Calculated properties

Bi₂In₄Se₉ in P1̄
functional: HSE06+D3(BJ)
remark: doubtful: it includes the strain energy of another functional's geometry
formation energy: -0.55 eV per atom

BeMg₂S₂Te in Cmc2₁
functional: PET-OMat-S (machine-learned potential)
shear modulus (Hill average): 25.28 GPa
Young's modulus (Hill average): 65.75 GPa
Poisson's ratio (Hill average): 0.300
longitudinal speed of sound in a polycrystal: 5.424 km/s
transverse speed of sound in a polycrystal: 2.897 km/s
elastic Debye temperature: 339.2 K

Ag₄Y₄Se₃STe₄ in Pm, strained +5.4% in shear between [001] and [010]
functional: PBEsol
hole mass (harmonic mean over directions): 0.538 m_e
energy relative to the unstrained cell: 4.268 meV/atom
shear stress: 0.941 GPa

Ca₂SrBaSe₈ in P422
functional: r2SCAN
volume: 27.2 Å³ per atom

CrV₆Ge in Pm3̄
functional: MACE-MPA-0 (machine-learned potential)
formation energy: -0.17 eV per atom

Al₂P₄N₃As₃ in Amm2
functional: r2SCAN+D3(BJ)
formation energy: 0.10 eV per atom

Mn4P3 in C2/m
functional: r2SCAN+rVV10
magnetic moment: 1.60 μB per atom

C₁₂H₁₀P₂Te₂ in P1
functional: MACE-MPA-0+D3(BJ) (machine-learned potential)
remark: doubtful: it relaxed to a cell whose proportions differ from the given one's by over 8%
formation energy: 0.13 eV per atom

Cd2Be3Te5 in I-4m2
functional: PBEsol
formation energy: -0.31 eV per atom

CaSn2Te3 in P-3m1, +2% biaxial strain in the (0001) plane
functional: HSE06
electron effective mass: 0.18 electron masses

GaAu₂AsSe₄ in I4̄
functional: PBEsol
formation energy: -0.05 eV per atom

B1 GaSb
functional: PET-OMAD-S (machine-learned potential)
volume: 23.1 Å³ per atom

Mn₂BaN₃ in Cmcm
functional: PET-OMat-S (machine-learned potential)
volume: 15.4 Å³ per atom

BaRbP in F4̄3m
functional: PBEsol
formation energy: -0.61 eV per atom

MgCdZn4Te6 in P3m1
functional: LDA
computed smallest direct gap: 0.802 eV

VWS₂Te₂ in P6̄m2, spins antiparallel between neighbouring (0001) planes
functional: rev-vdW-DF2
density of states within about 0.4 eV of the Fermi level: 0.641 states/eV per atom
largest spin moment on one atom: 0.502 μB
energy relative to the ferromagnetic start: -0.60 meV per V atom